Calculated properties

crystal & case & functional & remark & segregation energy from the film's middle (negative if favorable) [eV per Nd] \\
\hline
substrate-free ZrO$_{2}$ film with a thickness of 6 cation layers, cut parallel to the (100) plane of the polar Pca21 crystal & polar c direction, nothing adsorbed, each 51 Å² 1×2 cell with 1 O vacancy and 2 Nd in place of Zr, Nd in the second cation plane from the top & LDA on r2SCAN+rVV10 geometries & the same calculation in r2SCAN+rVV10 missed its lab check; the doped film is only metastable with the dopants in the middle & -0.072 \\